The (100) surface of Ag3Sn in I4/mmm (8.4 Å film) was studied in HSE06 hybrid DFT (remark: doubtful: the k-mesh, or the interpolation on it, may be too coarse), where its density of electronic states g(E) within roughly 0.2 eV on either side of the Fermi level equals 0.375 states/eV per atom.
A thin (100)-oriented layer of barium indium phosphide BaInP (≈8-Å-thick layer with the outermost Ba substituted by Ca, indices in the ordered crystal's lattice basis) was studied in BEEF-vdW, where its density of electronic states g(E) within roughly 0.2 eV on either side of the Fermi level equals 0.270 states/eV per atom.
A (010) film of Sc4FeGa (about 12 Å thick (on the ordered crystal's own axes)) was studied in HSE06 hybrid DFT, where its density of electronic states g(E) within roughly 0.2 eV on either side of the Fermi level equals 0.596 states/eV per atom.
Ti5Sn in Cmmm was studied in r2SCAN meta-GGA, where its density of electronic states g(E) within roughly 0.2 eV on either side of the Fermi level equals 1.064 states/eV per atom.
Within DFT-LDA, a (010)-oriented Ag2GeTe3 surface in Imm2 (t_film = 13.1 Å) is found to have a density of electronic states g(E) within roughly 0.2 eV on either side of the Fermi level of 0.295 states/eV per atom.
Within HSEsol, WZnAl2 intermetallic in I-4m2 is found to have a density of electronic states g(E) within roughly 0.2 eV on either side of the Fermi level of 0.088 states/eV per atom.
Within DFT (PBEsol), a thin (0001)-oriented layer of Au2Ag3 intermetallic (~12 Å thick ({111} of the parent cubic lattice), outermost Ag replaced by Pd) is found to have a density of electronic states g(E) within roughly 0.2 eV on either side of the Fermi level of 0.568 states/eV per atom.
Within r2SCAN meta-GGA, a (110) slab of yttrium cobalt telluride Y3CoTe in P21/m (t_film = 13.8 Å) is found to have a density of electronic states g(E) within roughly 0.2 eV on either side of the Fermi level of 0.871 states/eV per atom.
A (110) slab of MnCo4Pd intermetallic in P2/m (t_film = 4.4 Å) was studied in DFT (PBEsol), where its density of electronic states g(E) within roughly 0.2 eV on either side of the Fermi level equals 1.264 states/eV per atom and its largest atomic spin magnetic moment equals 3.839 μB.
The (001) surface of In2Al in C2/c (13.3 Å film) was studied in DFT (PBEsol), where its density of electronic states g(E) within roughly 0.2 eV on either side of the Fermi level equals 0.457 states/eV per atom.
Within HSE06 hybrid DFT, a (010) slab of Fe6PdNi5 intermetallic in Cmmm (t_film = 5.3 Å) is found to have a density of electronic states g(E) within roughly 0.2 eV on either side of the Fermi level of 0.235 states/eV per atom, a DOS spin polarization near EF of 7.52 % and a largest atomic spin magnetic moment of 3.406 μB.
A (100) slab of Ti2ZnSn intermetallic in I4/mmm (t_film = 4.0 Å) was studied in HSE06 hybrid DFT, where its density of electronic states g(E) within roughly 0.2 eV on either side of the Fermi level equals 0.798 states/eV per atom.
Within r2SCAN meta-GGA, the (110) surface of Sc3VRu4 in P4/mmm (8.8 Å film) is found to have a density of electronic states g(E) within roughly 0.2 eV on either side of the Fermi level of 0.777 states/eV per atom.
Within HSE06 hybrid DFT, the (110) surface of Ag5Al2 in I4/mmm (4.3 Å film) (remark: doubtful) is found to have a density of electronic states g(E) within roughly 0.2 eV on either side of the Fermi level of 0.405 states/eV per atom.
The (010) surface of Fe2Rh2Pt5 in Fmmm (11.4 Å film) was studied in DFT (PBEsol), where its density of electronic states g(E) within roughly 0.2 eV on either side of the Fermi level equals 1.224 states/eV per atom, its DOS spin polarization near EF equals -8.30 % and its largest atomic spin magnetic moment equals 3.033 μB.
The (010) surface of Gd2B3C2 in Cmmm (20.5 Å film) was studied in DFT (PBEsol), where its density of electronic states g(E) within roughly 0.2 eV on either side of the Fermi level equals 0.364 states/eV per atom, its DOS spin polarization near EF equals -17.50 % and its largest atomic spin magnetic moment equals 6.939 μB.